First-principles data

[DD-RSH-CAM] ceria (CeO2) (Fm-3m), Hf on Ce's site (remark: spin-orbit coupling matters here, and is left out; less sure for a partly filled d or f shell; r2SCAN misplaces the host's 4f levels): (+3/+2) triple donor level above the valence band = 1.38 eV, (+3/+2) triple donor level below the conduction band = 3.76 eV, (+2/0) transition level above the valence band = 1.94 eV, (+2/0) transition level below the conduction band = 3.20 eV
[rev-vdW-DF2] clean (101̄0) facet of GaN, ordered monolayer of the carboxylic acid C7H5F9O2 (R-COOH → RCOO* + H*, R = 1H,1H,2H,2H-perfluorohexyl, H* on a surface anion), surface density 2.43 molecules per nm², 2 in each cell (remark: this kind of calculation missed its lab check; such tilts were far too large): mean polar angle of the tail axes w.r.t. the surface normal = 63 °
[harmonic transition-state theory on rev-vdW-DF2] reaction H2* + Cl* → HCl* + H* on Al/Cu-terminated η2-CuAl(001) (axes b < c < a) (remark: this method missed its lab check on barriers): log₁₀(k1/s⁻¹), forward step, per site with θ = 1 for each adsorbed reactant, T = 200 °C = -7.7, log₁₀(k1/s⁻¹), forward step, per site with θ = 1 for each adsorbed reactant, T = 300 °C = -4.5, log₁₀(k1/s⁻¹), forward step, per site with θ = 1 for each adsorbed reactant, T = 400 °C = -2.2, log10 of the reverse rate coefficient in s⁻¹ per surface site at 300 °C, for unit coverages of the reacting species = 8.7
[LAK on r2SCAN+rVV10 geometries] γ-InSe (R3m) doped with Ge on 6.25% of the In sites (1.1×10²¹ cm⁻³), layered bulk, q = 0 dopants in a periodic supercell, site adjacent to 3 Se and 1 In on the +z side of its layer, cell fixed at the host r2SCAN+rVV10 lattice, dopant site 3m, spin-orbit coupling not included (remark: not checked against measurements; another form is close in energy, and other methods may prefer it; its carriers are neither clearly free nor bound; the conduction band edge is ill-defined): spin-down (minority) shift on doping of the lowest branch of the split conduction band edge = -0.603 eV, spectral weight of the lowest level of the split conduction band edge (minority spin) = 36 %, ΔE on doping, 2nd-lowest split CBM level (minority spin) = 0.174 eV, CBM spectral weight in the second lowest of its split levels (minority spin) = 59 %
[RPBE-D3//r2SCAN+rVV10] C₂H₄ adsorbed on the hydroxylated (1̄11) surface of monoclinic HfO₂ carrying 2.3 terminal OH, 2.3 bridging OH and 2.3 H₂O per nm², molecularly adsorbed at 0.76 per nm² (remark: not checked against measurements): Ead (negative values indicate attraction to the surface) = -0.40 eV
[r2SCAN+rVV10] one Br atom on a free-standing h-BN sheet one atomic layer thick with a hole made by removing one six-membered ring, its 6 edge atoms each bearing a single H, as landed: highest harmonic vibrational frequency of the guest (sheet fixed) = 100 cm-1
[r²SCAN] Ni₃Si (Pm3̄m), sodium impurity atoms dissolved, Δμi ≤ 0 and vacancy E_f ≥ 0 as the only bounds on the rich limits, no limits from other compounds (remark: not checked against measurements): equilibrium Ea for interstitial diffusion from the ground-state site, Ni-rich = 5.59 eV, equilibrium Ea for interstitial diffusion from the ground-state site, Si-rich = 5.36 eV
[rev-vdW-DF2] bare tetragonal SrTiO3(001), TiO2-ended, ordered monolayer of the sulfonic acid C8H18O3S (R-SO3H → RSO3* + H*, R = octyl, H* on a surface anion), surface density 2.2 molecules per nm², 2 in each cell: N_gauche in the tails = 1 per cell, number of adsorbate–surface bonds averaged over the molecules = 2 per molecule, mean bonding distance between oxygen in the molecule and titanium in the surface = 2.07 Å
[optB86b-vdW on r2SCAN geometries] AlRu (Pm3̄m), vacancy-assisted In migration, Al-substitutional, in a pair with V_Al, rich limits at Δμi = 0 or zero vacancy formation energy, whichever is reached first, without other compounds (remark: the same calculation in r2SCAN missed its lab check; a structure wasn't relaxed in its final electronic state; an upper bound; the vacancy wasn't relaxed in its final electronic state; diffusion in real samples may be far faster): Ru-rich activation energy for diffusion via equilibrium vacancies = 5.27 eV, Al-rich activation energy for diffusion via equilibrium vacancies = 6.53 eV
[ωB97M-V/C-PCM//B3LYP-D4] the aqueous cleavage of the Ta-O bond of TaO(OH)2-OTaO(OH)2 (a cluster model of Ta2O5) by HF, 2 further explicit waters, etchant at 1 mol/L, a path on which the metal first binds the new group (remark: this method missed its lab check; the change with temperature is unreliable; the vibrations don't confirm a saddle; the metal has fewer neighbors than in many solids, so may react far more easily than its film; the metal may hold too few waters; ωB97M-V's barriers on metals are below measured ones; forms with a further bridge, which can be much lower, were left out): log10 of the reaction rate per bond in 1/s from the Eyring equation at 80 °C with 1 M etchant = 1.3
[PBEsol on r2SCAN+rVV10 geometries] free-standing (011) slab of polar orthorhombic (Pca21) Hf₀.₅Zr₀.₅O₂ with 8 cation layers, polarized along c, alternating planes of hafnium and zirconium, ion pairs added at 1 per 37 Å², Cl⁻ on the positive face and H⁺ on the negative face (remark: not checked against measurements; the bare film is only metastable): E(products) − E(reactants) per pair of charges put on the faces when the bare slab takes up HCl = -2.995 eV
[RPBE] Cu (Fm3̄m), under (111)[11̄0] shear, all other stress components relaxed: true (Cauchy) shear stress when sheared by 17.5% = 2.01 GPa